Simulation summary

Crystal, Symmetry, System, Functional, Remark, Result
CrHgF6, R-3, "neutral Ar_{i}, 32-site supercell, all Δμ = 0 relative to the elemental phases", r²SCAN+rVV10, -, formation enthalpy 1.4 eV
IrTa8 (110), I4/mmm, 13.7 Å slab, DFT-PBEsol, -, DOS within ~0.2 eV of E_F 0.926 states/eV per atom
NiHf3Si3, C2/m, "Ga_{Si} (next to 7 Hf, 1 Ni and 1 Si), substitution level 1/18", DFT-r2SCAN, -, lattice parameter along the a axis 9.740 angstrom; b-axis lattice constant 3.812 angstrom; cell length c 12.80 angstrom; mean dopant-site bond length (CN = 9) 2.704 angstrom; ΔV_atom/V_atom 0.423 %
NbHf2CN2, I4mm, -, DFT-PBEsol, -, volume per atom 11 Å³ per atom
BiSrO2Br (010), P21/m, 6.4 Å slab, DFT-PBEsol, doubtful: the cell's symmetry or starting geometry may have kept it from a lower structure, E_vac − E_VBM 5.2 eV
ZnW8N9, R3m, close pair, r²SCAN+SOC, "doubtful: the average over energy may be far from the value at the Fermi level itself, and can even change the other way", DOS within ~0.4 eV of E_F 0.391 states/eV per atom
CuRhHf4, P4/mmm, "Au_{Cu}, substitution level 1/4", HSE12, -, DOS within ~0.4 eV of E_F 0.423 states/eV per atom
aluminium thiophosphate, C2/m, "2D form, 3 monolayers", rVV10, -, hole effective mass (harmonic mean over directions) 1.039 m_e
Ga3PtSr, Cmcm, -, MACE-MPA-0 (machine-learned potential), -, volume per atom 21 Å³ per atom
W3Ta (010), Immm, 9.0 Å slab, DFT-PBEsol, -, work function φ 4.8 eV
Fe3Ti2Sc, P4/mmm, "Ta_{Ti}, substitution level 1/8", PET-OMAD-S (machine-learned potential), -, substitution energy E_sub 0.0 eV
Ag2Nb3 (110), I4/mmm, 7.1 Å slab, HISS, -, DOS within ~0.2 eV of E_F 0.540 states/eV per atom
Ga2Au (111), Fm-3m, 14.0 Å slab, r²SCAN+rVV10, doubtful: it includes the strain energy of another functional's geometry, surface formation energy 0.9 J/m^2
CdRaSbF, P4/nmm, -, BEEF-vdW, -, theoretical highest occupied to lowest unoccupied eigenvalue gap 0.153 eV
RhSn4, P4/nbm, "(101) surface, 8.5 Å film", DFT-HSE06, -, theoretical band gap 0.0 eV
GaPd4La2As3, C222, "Ag_{Pd} (site 3 of 3), substitution level 1/12", DFT-PBEsol, -, DOS within ~0.4 eV of E_F 0.460 states/eV per atom
CrTi3N4, Pmmm, "neutral V_{N} (site 3 of 3), 32-atom supercell", DFT-r2SCAN, doubtful, total spin moment per cell 8.299 μB
manganese disulphide, P-3m1, "2D form, 1 monolayer", rVV10, -, net magnetization 1.0 μB/atom
AgScSe2 (010), P212121, 9.8 Å slab, DFT-HSE06, -, theoretical lowest direct band-gap energy E_dir 2.339 eV
ZnZr2Si, C2, "Mo_{Zr} (next to 3 Si and 4 Zn), substitution level 1/14", HSEsol, -, DOS within ~0.4 eV of E_F 0.447 states/eV per atom
In2Pd, I4/mcm, "neutral N_{i}, 24-atom supercell", HSE12, -, DOS within ~0.4 eV of E_F 0.309 states/eV per atom
Ba2HgAsSb, P21/m, "(010) surface, 7.1 Å film", DFT-r2SCAN, -, surface formation energy 0.6 J/m^2
MoTiSi3C5, P3m1, -, DFT (LDA), -, DOS within ~0.4 eV of E_F 0.341 states/eV per atom
ZnAg2GeTe4, I-42m, "neutral Zn_{Ge}, 32-atom supercell", DFT-r2SCAN, -, average outward relaxation of the first-neighbor shell around the defect -0.003 angstrom; displacement d_max of the most displaced host atom 0.138 angstrom